DFT results

Formula & Symmetry & System & Method & Remark & Result \\
\hline
orthorhombic Ti$_{3}$Sn & - & (010) in-plane biaxial strain of +2%, no out-of-plane cell relaxation & DFT (PBE) & - & electronic density of states near the Fermi level (within about 0.2 eV) 1.097 states/eV per atom; E$_{strained}$ − E$_{unstrained}$ 10.21 meV/atom; average in-plane stress (tensile positive) 4.673 GPa \\
WMo3 & Pmma & - & DFT (PBE) & - & calculated energy band gap 0.00 eV \\
Sb$_{2}$Se$_{2}$Te & - & nanosheet, ε$_{biax}$ = +3% in plane & HSE06 hybrid DFT & doubtful & ionization potential 6.09 eV \\
FeCl$_{3}$ & - & nanosheet & revTPSS & - & largest on-site spin moment 3.847 μ_B \\
Au$_{3}$Sb & P-6m2 & - & optB88-vdW & doubtful: it includes the strain energy of another functional's geometry & formation energy from the elements 0.17 eV/atom \\
alpha-Rh$_{2}$O$_{3}$ & - & biaxially strained by -1.5% in the (10-10) plane & DFT (PBE) & - & m$_{h}$* (harmonic average over directions) 2.106 m₀; E$_{strained}$ − E$_{unstrained}$ 4.958 meV/atom; average in-plane stress (tensile positive) -4.753 GPa \\
In2PI & P-6m2 & at 1 GPa & rev-vdW-DF2 & - & calculated minimum vertical band gap 0.486 eV \\
InS & - & sheet, -1.2% uniaxial strain along a shortest lattice vector & r2SCAN meta-GGA & doubtful & m$_{h}$* (harmonic average over directions) 3.382 m₀ \\
Ru$_{5}$Pt$_{3}$ & Pmm2 & uniaxial strain ∥ [100]: -2% & DFT (PBE) & - & electronic density of states near the Fermi level (within about 0.2 eV) 1.206 states/eV per atom; E$_{strained}$ − E$_{unstrained}$ 6.982 meV/atom; uniaxial stress (+ tensile, − compressive) -7.987 GPa \\
PbSi4C5 & R3m & -1.2% biaxial strain in the (0001) plane & PET-OMat-S (machine-learned potential) & - & mean atomic volume 11.7 A^3/atom \\
TiTaCN & R3m & at p = 6 GPa & SevenNet-l3i5 (machine-learned potential) & - & mean atomic volume 10.3 A^3/atom \\
AuCu3-type ScIn$_{3}$ & Pm-3m & biaxially strained by -2% in the (001) plane & PET-MAD-S 1.6 (machine-learned potential) & - & E$_{strained}$ − E$_{unstrained}$ 5.105 meV/atom; average in-plane stress (tensile positive) -1.886 GPa \\